CsRbAgBi in P21/m, monoclinic / DFT-r2SCAN / mean electron effective mass: 0.20 m_e
TiVRh in P2/c, -1.5% biaxial strain in the (001) plane / DFT-PBEsol / volume: 13.8 Å³/atom